SevenNet-0 (machine-learned potential) gives W2CoAg4Cu (space group P4/mmm) a shear modulus (Hill average) of 48.27 GPa, a Young's modulus (Hill average) of 130.0 GPa, an elastic constant C11 of 193.1 GPa, an elastic constant C12 of 156.9 GPa, an elastic constant C13 of 92.40 GPa and an elastic constant C33 of 206.1 GPa.

PBEsol predicts that β-CuCNS (space group R3m) has a shear modulus (Hill average) of 17.04 GPa, a Young's modulus (Hill average) of 46.50 GPa, an elastic constant C11 of 61.74 GPa, an elastic constant C12 of 36.26 GPa and an elastic constant C13 of 40.42 GPa.

SevenNet-0 (machine-learned potential) predicts that Au1 C2 Fe4 Ge1 (space group P-6m2) has a shear modulus (Hill average) of 45.51 GPa, a Young's modulus (Hill average) of 126.5 GPa, an elastic constant C11 of 283.0 GPa, an elastic constant C12 of 175.4 GPa, an elastic constant C13 of 129.0 GPa and an elastic constant C33 of 291.4 GPa.

PET-OMat-S (machine-learned potential) predicts that Ag1 Mg1 Y2 (space group Fm-3m) has a shear modulus (Hill average) of 22.28 GPa, a Young's modulus (Hill average) of 58.24 GPa, an energy relative to the P4/mmm structure of 36.41 meV/atom, a Poisson's ratio (Hill average) of 0.307, a longitudinal speed of sound in a polycrystal of 3.994 km/s and a transverse speed of sound in a polycrystal of 2.108 km/s.

MACE-MPA-0 (machine-learned potential) predicts that BaSr2Co3O6 (space group C2) has a shear modulus (Hill average) of 25.47 GPa, a Young's modulus (Hill average) of 68.89 GPa, a Poisson's ratio (Hill average) of 0.352, a longitudinal speed of sound in a polycrystal of 4.715 km/s, a transverse speed of sound in a polycrystal of 2.252 km/s and an elastic Debye temperature of 298.4 K.

PET-OMat-S (machine-learned potential) gives Fe1 Ge3 Ir4 La2 (space group P-4m2) (remark: not the ground state) a shear modulus (Hill average) of 51.02 GPa, a Young's modulus (Hill average) of 136.6 GPa, an elastic constant C11 of 199.7 GPa, an elastic constant C12 of 110.2 GPa, an elastic constant C13 of 109.7 GPa and an elastic constant C33 of 207.6 GPa.

optB88-vdW gives Li1 Os1 Sn1 V1 (space group F-43m) a shear modulus (Hill average) of 51.58 GPa, a Young's modulus (Hill average) of 139.9 GPa, an elastic constant C11 of 215.3 GPa, an elastic constant C12 of 134.8 GPa and an elastic constant C44 of 60.92 GPa.

MACE-MPA-0 (machine-learned potential) predicts that Co1 Pd1 Si2 (space group Pmc21) has a shear modulus (Hill average) of 70.69 GPa, a Young's modulus (Hill average) of 184.8 GPa, a Poisson's ratio (Hill average) of 0.307, a longitudinal speed of sound in a polycrystal of 6.017 km/s, a transverse speed of sound in a polycrystal of 3.176 km/s and an elastic Debye temperature of 448.2 K.

PBEsol predicts that Cs1 Ge2 H6 K1 (space group Pm) (fixed RbKGe2H6 cell) has a shear modulus (Hill average) of 7.34 GPa, a Young's modulus (Hill average) of 19.33 GPa, a Poisson's ratio (Hill average) of 0.317, a longitudinal speed of sound in a polycrystal of 2.943 km/s and a transverse speed of sound in a polycrystal of 1.522 km/s.

MACE-MPA-0 (machine-learned potential) gives Hf5 Zn1 (space group P4/mmm) a shear modulus (Hill average) of 40.53 GPa, a Young's modulus (Hill average) of 108.6 GPa, an elastic constant C11 of 168.7 GPa, an elastic constant C12 of 67.74 GPa, an elastic constant C13 of 103.4 GPa and an elastic constant C33 of 131.7 GPa.

optPBE-vdW gives gamma-PdCl2 (space group P21/c) a shear modulus (Hill average) of 9.45 GPa, a Young's modulus (Hill average) of 24.92 GPa and a Poisson's ratio (Hill average) of 0.318.

PET-OMat-S+D3(BJ) (machine-learned potential) gives LiTaI6 (space group C2/m) a shear modulus (Hill average) of 10.32 GPa, a Young's modulus (Hill average) of 24.21 GPa and a Poisson's ratio (Hill average) of 0.173.

PET-OMAD-S (machine-learned potential) predicts that Al6 As5 Ga1 P2 (space group Imm2) has a shear modulus (Hill average) of 37.96 GPa, a Young's modulus (Hill average) of 96.62 GPa, a Poisson's ratio (Hill average) of 0.273, a Vickers hardness (empirical estimate) of 5.732 GPa, a longitudinal speed of sound in a polycrystal of 5.824 km/s and a transverse speed of sound in a polycrystal of 3.256 km/s.

HSE06 predicts that Rb3CrH6 (space group Fm-3m) has a shear modulus (Hill average) of 12.45 GPa, a Young's modulus (Hill average) of 31.38 GPa, an elastic constant C11 of 47.61 GPa, an elastic constant C12 of 8.82 GPa, an elastic constant C44 of 9.19 GPa and a largest spin moment on one atom of 2.415 μB.

PET-OMat-S (machine-learned potential) predicts that As5 Ce1 (space group P21/m) has a shear modulus (Hill average) of 26.90 GPa, a Young's modulus (Hill average) of 67.24 GPa, a highest zone-centre vibration of the computed cell of 233.2 cm⁻¹, a Poisson's ratio (Hill average) of 0.250, a longitudinal speed of sound in a polycrystal of 3.625 km/s and a transverse speed of sound in a polycrystal of 2.093 km/s.

CHGNet 0.3.0 (machine-learned potential) predicts that Ba3 O3 S4 Ti2 (space group P63) has a shear modulus (Hill average) of 11.22 GPa, a Young's modulus (Hill average) of 30.48 GPa, an elastic constant C11 of 51.83 GPa, an elastic constant C12 of 31.95 GPa, an elastic constant C13 of 25.91 GPa and an elastic constant C33 of 51.63 GPa.